compound & space group & theory & result \\
\hline
orthorhombic Sc₂Ti₂O₇ & Amm2, no. 38 & r2SCAN & theoretical density 3.67 g/cm^3; cohesive energy 6.90 eV/atom \\
triclinic Sr₂MnOS₃ & P1̄, no. 2 & r2SCAN & theoretical density 3.56 g/cm^3; ΔE vs. competing phases 84 meV atom⁻¹; cohesive energy 4.63 eV/atom \\
ZrOSe & P4/nmm & vdW-DF-cx & theoretical density 6.24 g/cm^3; ΔE vs. competing phases 20 meV atom⁻¹ \\
orthorhombic ScAl₃C₃ & Pbca, no. 61 & r2SCAN & theoretical density 3.33 g/cm^3; ΔE vs. competing phases -84 meV atom⁻¹; cohesive energy 5.88 eV/atom \\
HgNiSe2 & P1 & r2SCAN+rVV10 & theoretical density 8.27 g/cm^3; ΔE vs. competing phases 33 meV atom⁻¹; cohesive energy 3.06 eV/atom; density of states at the Fermi energy 0.20 per eV per atom \\
LiBeSc5V2N8 & P3m1 & r2SCAN & theoretical density 4.45 g/cm^3; ΔE vs. competing phases 100 meV atom⁻¹; cohesive energy 5.98 eV/atom; density of states at the Fermi energy 0.18 per eV per atom \\
orthorhombic ScPd₂Al & Pnma, no. 62 & r2SCAN & theoretical density 7.06 g/cm^3; ΔE vs. competing phases 89 meV atom⁻¹; cohesive energy 4.83 eV/atom; density of states at the Fermi energy 0.59 per eV per atom \\
monoclinic VMoF₈ & P2₁, no. 4 & r2SCAN+U+rVV10 & theoretical density 3.59 g/cm^3; ΔE vs. competing phases 6 meV atom⁻¹ \\